Task: estimate the DFT-PBEsol result for ZnLiCsTe2 in I-4m2.
Answer: elastic constant C13 13.70 GPa, elastic constant C33 31.95 GPa, elastic constant C44 14.84 GPa, Poisson's ratio (Hill average) 0.233, longitudinal speed of sound in a polycrystal 2.882 km/s and transverse speed of sound in a polycrystal 1.701 km/s

Q: What does DFT-HSE06 give for AlCdNO in Pmc2_1 (lattice fixed to that of ZnAlNO)?
A: The mean distance to the nearest neighbour is 1.840 Å and the mean distance from the Cd site to its 4 nearest neighbours is 2.138 Å.

Q: What does rSCAN give for orthorhombic caesium lead bromide in Pnma (under uniaxial strain of -2.4% in the [010] direction, other dimensions fixed)?
A: The median energy of the optical transitions is 6.400 eV.

Q: What does DFT-HSE06 give for Ag5F4I in I4/m ((001)-plane biaxial strain: +1.5%)?
A: The lattice constant a is 8.219 Å, the lattice constant c is 5.417 Å, the density is 6.737 g/cm³, the mean distance to the nearest neighbour is 2.380 Å, the shortest distance from I to its first shell of neighbours is 2.709 Å and the longest distance from I to its first shell of neighbours is 2.857 Å.